Calculations on Ca$_{2}$TiO$_{4}$ (Pnma, no. 62) with r²SCAN yield a dimensionless Fröhlich hole–LO-phonon coupling strength of 5.4 and a Fröhlich coupling constant α$_{e}$ of 2.9.
With r²SCAN, we obtain for Th$_{3}$N$_{4}$ (R-3m, no. 166) (evaluated at temperature T = 300 K) a 100 × F$_{cubic}$/F$_{harmonic}$ at classical thermal displacements of 12, a percentage contribution of four-phonon processes to the scattering of heat-carrying phonons of 10 and a percentage contribution of tunneling to thermal conductivity of 6.
With HSE06 + SOC, we obtain for hole transport in glaserite-type K$_{3}$YV$_{2}$O$_{8}$ a Seebeck coefficient (1e+18 cm⁻³ doping, 600 K) of 820 μV/K, a Seebeck coefficient (1e+19 cm⁻³ doping, 600 K) of 621 μV/K, a Seebeck coefficient (1e+20 cm⁻³ doping, 600 K) of 423 μV/K and a Seebeck coefficient (1e+21 cm⁻³ doping, 600 K) of 225 μV/K.
Calculations on Ba$_{8}$Bi$_{4}$O$_{17}$ (Cm, no. 8) with r²SCAN (remark: has imaginary modes; without LO-TO splitting) yield a maximum zone-center phonon frequency (no LO-TO splitting) of 625 cm-1.
Calculations on n-type carriers in Ba$_{2}$NCl (R-3m, no. 166) with r²SCAN + SOC (remark: The undoped crystal's own electrons and holes change the coefficient by 10 μV/K or more up to 10¹⁸ per cm³ at 900 K, and the second set's often at heavier doping and lower temperature too. Those values hang on the gap, and on giving electrons and holes the same relaxation time. r2SCAN usually makes a gap too narrow. HSE06 gives these bands a gap of 1.88 eV) yield a Seebeck coefficient (1e+18 cm⁻³ doping, 300 K) of -530 μV/K, a Seebeck coefficient (1e+19 cm⁻³ doping, 300 K) of -334 μV/K, a Seebeck coefficient (1e+20 cm⁻³ doping, 300 K) of -152 μV/K and a Seebeck coefficient (1e+21 cm⁻³ doping, 300 K) of -41 μV/K.
Calculations on wurtzite CdS (P6$_{3}$mc, no. 186) with r²SCAN + SOC yield an undoped conductivity σ along lattice vector a divided by scattering time τ at 900 K of 0.00022 ×10¹⁸ per Ω m s and an undoped electrical conductivity over relaxation time along the c axis at 900 K of 0.00023 ×10¹⁸ per Ω m s.
With HSE06 + SOC, we obtain for n-type carriers in InS (P-6m2, no. 187) a (PF/τ)_max (600 K, abs(S) ≥ 100 μV/K) of 4.8 ×10¹⁰ W/(m K² s).
Calculations on LiSrAs (Pnma, no. 62) (evaluated at temperature T = 600 K) with r²SCAN yield a phononic part of the thermal conductivity of 1.2 W/(m K), a lattice thermal conductivity without isotope scattering of 1.2 W/(m K), a κ$_{ph}$ with boundary scattering for 100 nm grains of 1.1 W/(m K), a lattice thermal diffusivity (D$_{lat}$) of 0.69 mm²/s, an isochoric heat capacity per unit volume of 1.75 MJ/(m³ K) and a mode-heat-capacity-weighted average anharmonic linewidth as a percentage of frequency of 5.5.
With r²SCAN + SOC, we obtain for holes in Sc2Ti2O7 (C2/m) a Seebeck coefficient (1e+18 cm⁻³ doping, 900 K) of 848 μV/K, a Seebeck coefficient (1e+19 cm⁻³ doping, 900 K) of 650 μV/K, a Seebeck coefficient (1e+20 cm⁻³ doping, 900 K) of 452 μV/K and a Seebeck coefficient (1e+21 cm⁻³ doping, 900 K) of 257 μV/K.
Calculations on Ba$_{2}$SrO$_{3}$ (P-3m1, no. 164) with r²SCAN yield a maximum polar-mode LO frequency ω$_{LO}$ of 427 cm-1.
Calculations on holes in GaAl2As3 (Cc) with r²SCAN + SOC yield a (PF/τ)_max (300 K) of 9.8 ×10¹⁰ W/(m K² s), a (PF/τ)_max (600 K) of 35 ×10¹⁰ W/(m K² s) and a (PF/τ)_max (900 K) of 67 ×10¹⁰ W/(m K² s).
With r²SCAN, we obtain for TaW$_{3}$ (P4/mmm, no. 123) an electron-phonon coupling strength of 0.16, a relative contribution of the three lowest phonon branches to λ of 28 %, a superconducting critical temperature T$_{c}$ of 0.00 K, an anisotropic superconducting transition temperature of 0.00 K, an electronic heat capacity coefficient renormalised by electron-phonon coupling of 3.5 mJ/(K² mol of formula units) and a DOS at E$_{F}$ summed over both spin channels of 0.32 per eV per atom.
Calculations on LaCuTa$_{2}$O$_{7}$Cl (P4/mmm, no. 123) with HSE yield a high-frequency dielectric constant of 4.28, a refractive index n of 2.07, a Δn of 0.049, a reflectivity below the band gap of 0.121 and an electronic dipole polarizability of 21.9 Å³ per formula unit.
With r²SCAN, we obtain for Pb$_{2}$O(SeO$_{4}$) (C2/m, no. 12) an rms vibrational amplitude of lead along a single axis at T = 0 K of 0.037 angstrom, an rms vibrational amplitude of selenium along a single axis at T = 0 K of 0.042 angstrom and an rms vibrational amplitude of oxygen along a single axis at T = 0 K of 0.073 angstrom.
With r²SCAN+U, we obtain for Cu$_{2}$CoSiO$_{5}$ (C2/m, no. 12) a Cu-projected ⟨ω$_{ph}$⟩ of 203 cm-1, a Co-projected ⟨ω$_{ph}$⟩ of 191 cm-1, a Si-projected ⟨ω$_{ph}$⟩ of 572 cm-1 and an O-projected ⟨ω$_{ph}$⟩ of 481 cm-1.
With r²SCAN, we obtain for BaAlGe (P-6m2, no. 187) a Ba-projected ⟨ω$_{ph}$⟩ of 82 cm-1, an Al-projected ⟨ω$_{ph}$⟩ of 221 cm-1 and a Ge-projected ⟨ω$_{ph}$⟩ of 133 cm-1.